Calculations on a sheet of TaNbWS6 in Cm (1 layer) with PBE+D3(BJ) yield a cleavage energy of 0.6 J m⁻².
Calculations on Bi2SSeTe in R3m, #160 with HSE06@PBE yield a theoretical energy gap of 0.3 eV.
With GGA-PBE, we obtain for Fe2SeTe in P-6m2 a formation enthalpy of 0.0 eV atom⁻¹.
With vdW-DF-C09, we obtain for a neutral missing F atom (v_{F}) in cubic AlF3 (32 atoms per supercell) a total magnetic moment per cell of 1 Bohr magnetons and a largest single-site spin moment (m_max) of 0.306 Bohr magnetons.
Calculations on the (110) facet of zirconium tantalum carbide (ZrTaC2) in P4/mmm, #123 (thickness t = 6.9 Å) with GGA-PBE yield an average DOS within approximately ±0.2 eV of the Fermi level of 0.288 states/eV per atom.
Calculations on a (010)-oriented ordered Zr0.5Ti0.5Si surface in Pmn2_1, #31 (thickness t = 13.4 Å) with MACE-MPA-0 (machine-learned potential) yield a γ_surf of 2.2 J m⁻².
With SevenNet-l3i5 (machine-learned potential), we obtain for In2Ga4PSbAs4 in Pm, #6 a Voigt–Reuss–Hill shear modulus of 27.22 GPa, a VRH Young's modulus of 69.67 GPa, a maximum phonon frequency at Γ (simulation cell) of 330.8 cm-1, an alloy formation enthalpy from the Pm parent compounds In2Ga4PAs5 and In2Ga4PSb5 of 6.713 meV per atom, a ν_H of 0.280 and an empirically predicted hardness H_V of 4.110 GPa.
Calculations on ordered HfGe0.5Si1.5N4 in Cm, #8 with LDA (remark: doubtful: the cell and its end members may not have kept one structure) yield an alloy formation enthalpy from the Imm2 parent compounds Ge3Si3N8 and Hf3Si3N8 of 68.93 meV per atom.